rev-vdW-DF2 predicts that atomic S adsorbed on bare C54-TiSi2(001) (coverage 0.64 per nm²) (remark: the thin slab distorts; the surface is metastable, as it has a lower form) has a shortest S(adsorbate)-Si(surface) bond length of 2.25 Å.
vdW-DF2 gives atomic S adsorbed on bare NiSi(010), in the setting Pnma, whose b is the shortest axis (coverage of 0.89 × 10¹⁴ cm⁻²) (remark: the thin slab distorts; the surface is metastable, as it has a lower form; a bond of the surface opens) a shortest S(adsorbate)-Si(surface) bond length of 2.26 Å.